First-principles data

- zirconium niobium nickel phosphide (ZrNbNiP) (space group P2₁/m, #11): PET-OMat-S (machine-learned potential) B0 168 GPa
- Cs2KIrH6 (space group Fm-3m), neutral Cs vacancy, 40-atom cell, from the pure elements: PBEsol energy of formation 2.93 eV